Computed values

PdPt2Ta (P21/m, no. 11) was studied in r²SCAN, where its heat of formation equals -0.73 eV atom⁻¹.

Zr6FeSe2 (P-62m) was studied in r²SCAN, where its largest atomic magnetic moment equals 1.62 μB, its volume magnetization μ0M equals 0.07 T, its Fermi-level spin polarization magnitude equals 31 % and its energy by which FM order is favored over the best competing order equals 15 meV per magnetic atom.